{"formula": "amorphous Si3N4 with 4.3 NH2 and 4.3 NH per nm²", "case": "reaction [C5H7O2]* + WF6 → F* + [C5H7O2]WF5 at a full inhibitor layer of acetylacetone (enol) (bound by Hacac + NH2* → C5H7O2* + NH3; 3.4 per nm²), less one molecule per cell,, 1.16 nm² cell", "xc": "HSE06-D3(BJ)//r²SCAN+rVV10", "remark": "not checked against measurements; from a constrained structure, not a true saddle; its edge-sharing tetrahedra may be unusually reactive; one patch of a glass that a learned potential made; the slab has a lower form", "ΔETS (vs. separated reactants) [eV]": 2.27, "barrier height measured from the adsorbed state [eV]": 2.69}
{"formula": "a-SiO2 slab with 4.1 surface OH per nm²", "case": "reaction O-H* + Ru(acac)3 → O-Ru(acac)2* + Hacac (Ru(acac)3 = tris(acetylacetonato)ruthenium) at a full inhibitor layer of (dimethylamino)trimethylsilane (bound by SiMe3(NMe2) + H* → SiC3H9* + C2H7N; 2.8 per nm²), 1.45 nm² cell", "xc": "rev-vdW-DF2//r²SCAN+rVV10", "remark": "not checked against measurements; from a constrained structure, not a true saddle; one patch of a glass that a learned potential made; the slab has a lower form", "ΔETS (vs. separated reactants) [eV]": 3.26}
{"formula": "bare ruthenium(0001)", "case": "reaction HfCp(NMe2)3 → C11H22HfN3* + H* (by C-H scission; HfCp(NMe2)3 = (cyclopentadienyl)tris(dimethylamido)hafnium) at a full inhibitor layer of aniline (bound by aniline → C6H6N* + ½ H2; 1.9 per nm²), 1.57 nm² cell", "xc": "r²SCAN+rVV10", "remark": "not checked against measurements", "ΔETS (vs. separated reactants) [eV]": -0.60, "barrier height measured from the adsorbed state [eV]": 0.56, "ΔETS, inhibited minus uninhibited surface, each at its best site [eV]": 2.46, "ΔEr for forming the adsorbed products from the non-interacting reactants [eV]": -1.47}
{"formula": "bare W(110)", "case": "reaction Ru(tmm)(CO)3 → C7H5O3Ru* + H* (by C-H scission; Ru(tmm)(CO)3 = tricarbonyl(trimethylenemethane)ruthenium) at a full inhibitor layer of butanal (bound by butanal → C4H7O* + ½ H2; 4.0 per nm²), 1.48 nm² cell", "xc": "optB88-vdW//r²SCAN+rVV10", "remark": "not checked against measurements; an unconfirmed saddle; the inhibitors move aside, over an unknown barrier", "ΔETS (vs. separated reactants) [eV]": 1.94, "barrier height measured from the adsorbed state [eV]": 2.48, "ΔETS, inhibited minus uninhibited surface, each at its best site [eV]": 6.52}
{"formula": "TiN (100), bare", "case": "reaction Mo(cht)(CO)3 → MoC10H8O3* (in which its C bonds to the surface's N; Mo(cht)(CO)3 = tricarbonyl(cycloheptatriene)molybdenum), 1.16 nm² cell", "xc": "r²SCAN+rVV10", "remark": "this method missed its lab check on barriers", "ΔETS (vs. separated reactants) [eV]": -1.02}
{"formula": "amorphous Ta2O5 with 4.7 OH per nm²", "case": "reaction O-H* + MoCl5 → O-MoCl4* + HCl at a full inhibitor layer of butylphosphonic acid (bound by BuPO3H2 + OH* → PC4H10O3* + H2O; 4.7 per nm²), less one molecule per cell,, 1.27 nm² cell", "xc": "r²SCAN+rVV10", "remark": "not checked against measurements; from a constrained structure, not a true saddle; one patch of a glass that a learned potential made; the reference layer relaxed to a lower form; the slab has a lower form", "ΔETS (vs. separated reactants) [eV]": 1.15, "barrier height measured from the adsorbed state [eV]": 2.43, "ΔETS, inhibited minus uninhibited surface, each at its best site [eV]": 3.30}
{"formula": "a-Al2O3 slab with 7.2 surface OH per nm²", "case": "reaction O-H* + WCl5 → O-WCl4* + HCl at a full inhibitor layer of acetylacetone (enol) (bound by Hacac + OH* → C5H7O2* + H2O; 3.6 per nm²), 1.11 nm² cell", "xc": "optB88-vdW//r²SCAN+rVV10", "remark": "not checked against measurements; a surface atom is drawn up, over an unknown barrier; an unconfirmed saddle; one patch of a glass that a learned potential made; the slab has a lower form", "ΔETS (vs. separated reactants) [eV]": 0.75, "barrier height measured from the adsorbed state [eV]": 1.65, "ΔETS, inhibited minus uninhibited surface, each at its best site [eV]": 2.15}
{"formula": "bare copper(111)", "case": "reaction HfCl4 → HfCl3* + Cl* at a full inhibitor layer of butylamine (bound by BuNH2 → C4H10N* + ½ H2; 6.1 per nm²), 1.48 nm² cell", "xc": "optB88-vdW//r²SCAN+rVV10", "remark": "not checked against measurements; an inhibitor lifts off the surface, over an unknown barrier; from a constrained structure, not a true saddle; includes a rearrangement of the surface; the inhibitors move aside, over an unknown barrier", "ΔETS (vs. separated reactants) [eV]": 0.22, "barrier height measured from the adsorbed state [eV]": 0.62, "ΔETS, inhibited minus uninhibited surface, each at its best site [eV]": 0.92}
{"formula": "a-HfO2 slab with 6.7 surface OH per nm²", "case": "reaction O-H* + HfCl4 → O-HfCl3* + HCl at a full inhibitor layer of aniline (bound by aniline + OH* → C6H6N* + H2O; 4.2 per nm²), less one molecule per cell,, 1.19 nm² cell", "xc": "rev-vdW-DF2//r²SCAN+rVV10", "remark": "not checked against measurements; from a constrained structure, not a true saddle; one patch of a glass that a learned potential made; the top may be a constrained point on the way into the layer", "ΔETS (vs. separated reactants) [eV]": -0.23, "ΔETS, inhibited minus uninhibited surface, each at its best site [eV]": 1.08}